{"formula": "NiAsO3", "sg": "#14", "case": "temperature: 100", "xc": "Boltzmann equation in r2SCAN+U", "mean width of the phonons, as a share of their frequency, at 100 K by the Boltzmann equation in r2SCAN+U [%]": 2.01}